Task: estimate the ωB97M-V//r2SCAN+rVV10 result for the reaction O-H* + Ru(EtCp)(dmpd) → O-Ru(EtCp)* + Hdmpd (Ru(EtCp)(dmpd) = (2,4-dimethylpentadienyl)(ethylcyclopentadienyl)ruthenium) on SiOCH, modeled as methylated amorphous SiO2 with 2.8 Si-CH3 and 1.4 OH per nm² (1.45 nm² cell) (remark: r2SCAN+rVV10 missed its lab check on barriers; one patch of a glass that a learned potential made; the saddle may be that of another motion; the slab may have a lower form).
Answer: Ea from the adsorbed state 1.52 eV and ΔETS (vs. separated reactants) 0.43 eV

Q: What does PBEsol ΔSCF on r2SCAN+rVV10 geometries give for an N atom (in C5H9N2, which has no bond to the surface; bonded to 3 C; one of 2 alike) of reacted 1,3-dimethylimidazol-2-ylidene (turned into C5H9N2 (with H from the slab, with no bond to the surface)) on OH/H-terminated Si(100)-(2×1) (one of each per dimer, all OH on the same side of the dimer row) (coverage 0.85 per nm²) (remark: other products may be lower; less sure, as electrons probably drifted into a level that the hole pulls down)?
A: The N 1s core ionization energy (relative to the vacuum level of the surface with no adsorbate, calibrated using one experimental peak) is 406.83 eV.

Task: estimate the HSE06 on r2SCAN geometries result for an In atom (bonded to 5 O; 3.92 Å from the defect) at interstitial H (charge -1; as H on metal; nearest metals Zn at 1.6 Å, Zn at 1.8 Å, Ga at 2.6 Å, Zn at 2.7 Å and In at 3.2 Å) in amorphous InGaZnO4 (remark: such values missed their lab check, which had only other elements; a learned potential made the glass; usually not the lowest form at this charge; the sign means little, as η is near 1).
Answer: nuclear quadrupole interaction constant C_Q(¹¹⁵In) 165 MHz

Task: estimate the r2SCAN+rVV10//rev-vdW-DF2 result for CH3I on the Si-terminated (111) surface of NiSi2 (remark: the same calculation in rev-vdW-DF2 missed its lab check).
Answer: adsorption energy, with more negative values meaning stronger binding -0.40 eV and ΔE_form with CH4, HI and H2 gases as the energy reference 0.33 eV

Q: What does PBEsol on r2SCAN+rVV10 geometries give for a substrate-free HfO2 film with a thickness of 6 cation layers, cut parallel to the (010) plane of the polar Pca21 crystal (polar axis c, with 3 H2O taken up on each face per 26 Å² cell) (remark: not checked against measurements; some molecules are loosely bound and turn easily; sensitive to the arrangement of H)?
A: The absolute difference in E_vac between the top and bottom surfaces is 0.04 eV.

Q: What does LAK on r2SCAN geometries give for a Zn atom (bonded to 5 O; to 4 O without the defect; 3.58 Å from the defect) at an O vacancy holding two H (charge +2; as one H on metal and a hydroxyl; the missing O was bonded to 1 Ga and 3 Zn; nearest metals Ga at 1.7 Å, Zn at 2.1 Å, Zn at 2.2 Å, Zn at 2.7 Å and Ga at 3.0 Å) in amorphous In-Ga-Zn-O (In:Ga:Zn = 1:3:2) (remark: such values missed their lab check; a learned potential made the glass; includes a lasting rearrangement of the glass)?
A: The ⁶⁷Zn quadrupolar coupling constant C_Q is 24.1 MHz.

Task: estimate the scalar-relativistic PBE0 result for an isolated neutral Li–Sr atom pair (lowest electronic state found, relative to the separate atoms) (remark: not checked against measurements).
Answer: E_int at R = 0.8 Å 75.68 eV, E_int at R = 0.9 Å 52.15 eV, E_int at R = 1 Å 36.30 eV, E_int at R = 1.1 Å 25.38 eV, E_int at R = 1.2 Å 17.88 eV and E_int at R = 1.3 Å 12.77 eV

Q: What does DFT-r2SCAN give for interstitial molecular N2 in amorphous In-Ga-Zn-O with In:Ga:Zn of 3:1:2 (charge 0, as an N2 molecule, with N bonded to In at 2.56 Å, and N bonded to no metal) (remark: a learned potential made the glass)?
A: The length of the N-N bond is 1.095 angstrom, the harmonic frequency of the defect's highest localized mode with the host clamped is 2365 1/cm and the ⟨q_Bader⟩ of those N atoms is -0.06 e.

Task: estimate the DFT-HSE06 result for a Cr dopant on a Ga site (Cr_Ga) in gallium(III) antimonide (remark: an unsure finite-size correction; this method missed its lab check on levels).
Answer: ZPL position for electron capture by a center of charge 0 0.60 eV

Task: estimate the DFT-r2SCAN result for H at an interstitial site in amorphous In-Zn oxide (In:Zn = 1:5 at. ratio) (150-atom sample no. 6, Fermi level at the conduction band minimum, against ½H2) (remark: a learned potential made the glass; not checked against measurements).
Answer: formation energy of the most favorable site in the +1 charge state -1.22 eV and ΔEf(q = -1) at the lowest-energy site, with q = -1 limited to the hydride 0.70 eV

Task: estimate the RPBE//r2SCAN+rVV10 result for the reaction Al* + 3 F* + SiI4(g) → Al vacancy + AlF2I(g) + SiFI3(g) at a top Al atom (originally bonded to 3 F and 3 O) on fluorinated (0001)-oriented alpha-phase Al2O3, fluorine areal density 10.2×10¹⁴ cm⁻² (in a rebuilt form of the surface, 1.37 nm² cell) (remark: r2SCAN+rVV10 missed its lab check on which materials etch; the starting site has a lower form; the surface has many rebuilt forms, and lower ones may exist).
Answer: total reaction energy per atom removed 2.64 eV

Task: estimate the RPBE//rev-vdW-DF2 result for SiCl2SiCl3* → SiCl3* + SiCl2* on Si-terminated PtSi(011) (b < a < c) (remark: not checked against measurements).
Answer: energy change of the surface reaction, each species adsorbed on its own -0.35 eV

Q: What does r2SCAN+rVV10 give for C-alloyed polar Pca2₁ HfO2 with C on 6.25% of cation sites (stress-free, one quasi-random Hf30C2O64 cell) (remark: not checked against measurements)?
A: The unit-cell dimension a is 5.225 angstrom, the b-axis length is 5.029 angstrom and the cell length c is 5.045 angstrom.

Q: What does a collision-limit estimate on ωB97M(2)//PBE0-D3(BJ) give for the gas-phase reaction TiCp2(OiPr)2 → TiCp2(OiPr) + OiPr (remark: not checked against measurements)?
A: The upper bound on log10(k∞/s⁻¹) at 200 °C is -12.0, the upper bound on log10(k∞/s⁻¹) at 300 °C is -6.3 and the upper bound on log10(k∞/s⁻¹) at 400 °C is -2.3.

Task: estimate the optB86b-vdW on r2SCAN geometries result for Ni diffusion by exchange with a vacancy in tantalum monocarbide (Fm-3m, No. 225) (on C's site, paired with a vacancy of C) (remark: not checked against measurements; activation energies built on it missed their lab check).
Answer: barrier to long-range 3D migration 2.76 eV and highest transition-state energy among the impurity hops, referenced to the ground-state impurity–vacancy complex 2.30 eV

Q: What does r2SCAN+rVV10 give for orthorhombic (oIII, Pca2_1) Hf0.5Zr0.5O2 with 1.56% of its oxygen sites left vacant without charge compensation ((111) film at 0% biaxial strain, one quasi-random Hf16Zr16O63 cell)?
A: The average effective coordination number of Hf is 6.8, the average bond length of Hf is 2.133 angstrom, the average effective coordination number of Zr is 6.5, the average bond length of Zr is 2.143 angstrom, the average effective coordination number of O is 3.4 and the average bond length of O is 2.137 angstrom.